Simulation summary

monoclinic TaPuO₆ (C2/m) / r2SCAN+U / field gradient Vzz (Ta): -1.43 ×10²¹ V/m² / field gradient's asymmetry (Ta): 0.39 / quadrupole coupling size (Ta): 109 MHz / highest NQR line (Ta): 23.0 MHz
monoclinic Cu₃NiY₄ (Pm) / DFT (r2SCAN) / permittivity at 633 nm (ε1): -5.9 / permittivity at 633 nm (ε2): 15